{"formula": "reactant complex of the gas-phase ligand exchange Sn(N(CH3)2)4 + Zn(C2H5)2 → Sn(N(CH3)2)3(C2H5) + Zn(N(CH3)2)(C2H5)", "case": "singlet state", "xc": "ωB97X-D3(BJ)", "Zn-N internuclear distance for the bond formed in going from reactants to products [Å]": 2.35, "Zn-N MBO (bond formed on reaction)": 0.16}